crystal, space group, method, result
Br₆Cs₃U, P2₁/c, r2SCAN+U, magnetization 0.076 T
Mn5CrO12, C2/m, r2SCAN+U+rVV10, magnetization 1.05 T
F₈MoRb₃, Cmc2₁, r2SCAN+U, magnetization 0.056 T
N₄NpPuSr₂, P2/m, DFT-r2SCAN, magnetization 0.61 T; P(EF) 100 %
GaLa₆Sn₂, P6̄2m, DFT-r2SCAN, magnetization 0.19 T; P(EF) 98 %
Ca2NiTe4O10Cl2, P-1, r2SCAN+U, magnetization 0.074 T
N₈Na₄Np₃Pa, R3̄m, DFT-r2SCAN, magnetization 0.29 T; P(EF) 100 %
I₇In₃U, P1, r2SCAN+U, magnetization 0.047 T
Cr₃Pt₁₂Ta, P4/mmm, DFT-r2SCAN, magnetization 0.46 T; P(EF) 52 %
As₃CrMn₂, P2/m, DFT-r2SCAN, magnetization 1.18 T; P(EF) 27 %
Rh5Pt4, I4/mmm, DFT-r2SCAN, magnetization 0.29 T; P(EF) 29 %
Na2TlCdF8, Pmmm, DFT-r2SCAN, magnetization 0.076 T; P(EF) -99 %
GdAl3(BO3)4, C2, DFT-r2SCAN, magnetization 0.45 T
CoFe₇, Cmmm, DFT-r2SCAN, magnetization 2.56 T; P(EF) -60 %
Tl2MgPu3O12, P-1, r2SCAN+U, magnetization 0.075 T
FeNi2Zn, Pmmm, DFT-r2SCAN, magnetization 1.02 T; P(EF) -38 %
CoO₆PuSr, P3̄1c, r2SCAN+U, magnetization 0.093 T
MnPt₈, I4/mmm, DFT-r2SCAN, magnetization 0.48 T; P(EF) 12 %
GdInZn, P6₃/mmc, DFT-r2SCAN, magnetization 1.28 T; P(EF) -1 %
Al₅Fe₉La₆, I4/mcm, DFT-r2SCAN, magnetization 0.62 T; P(EF) -27 %
GaNb₄Te₈, R3m, r2SCAN+rVV10, magnetization 0.033 T
F₆MnRe, R3̄, r2SCAN+U, magnetization 0.21 T
Co₂CuPdPt₄, P4mm, DFT-r2SCAN, magnetization 0.59 T; P(EF) -49 %
As₂KO₈Pu, C2/m, DFT-r2SCAN, magnetization 0.16 T